Computed values

crystal	symmetry	case	theory	remark	result
Al4P2BiAs	I-4	-	r²SCAN	-	hole conductivity effective mass (directional harmonic mean) 0.275 m₀; Hill shear modulus 42.78 GPa; aggregate Young's modulus Y (VRH) 107.4 GPa; alloy formation enthalpy from the I-42d parent compounds Al2PBi and Al2PAs 24.86 meV/atom; Poisson's ratio (Voigt–Reuss–Hill average) 0.256; polycrystalline longitudinal elastic wave velocity vl 5.700 km s⁻¹
Sn2PtS6	C2/m	2D form, 1 layer	r²SCAN+D3(BJ)	-	hole conductivity effective mass (directional harmonic mean) 0.507 m₀
Mg2Zn3S3Te2	R3m	-	r²SCAN	-	hole conductivity effective mass (directional harmonic mean) 0.333 m₀
Cd4HgS4Te	Cm	-	HISS	doubtful	hole conductivity effective mass (directional harmonic mean) 0.494 m₀
KRbMnF5	Pmmm	-	r²SCAN	doubtful	hole conductivity effective mass (directional harmonic mean) 1.563 m₀
Pb4S3Se	P21/m	-	LDA	doubtful: the gap is so narrow that the bands may be inverted	hole conductivity effective mass (directional harmonic mean) 0.112 m₀
LiVSe2	R3m	-	r²SCAN	-	hole conductivity effective mass (directional harmonic mean) 1.259 m₀
Ag2InGaGeO6	C2	-	WC	-	hole conductivity effective mass (directional harmonic mean) 1.655 m₀; alloy formation enthalpy from the C2/m parent compounds Ag2In2GeO6 and Ag2Ga2GeO6 12.98 meV/atom
KNaLiLaI6	R3	-	optPBE-vdW	doubtful	hole conductivity effective mass (directional harmonic mean) 2.090 m₀
Sn2SiS4	Cm	-	PBEsol	doubtful: it relaxed to a cell whose proportions differ from the given one's by over 8%	hole conductivity effective mass (directional harmonic mean) 0.267 m₀
Sn3Se4S2	Cm	-	rev-vdW-DF2	doubtful	hole conductivity effective mass (directional harmonic mean) 0.891 m₀
SnSiO4	F-43m	-	PBEsol	doubtful	hole conductivity effective mass (directional harmonic mean) 2.517 m₀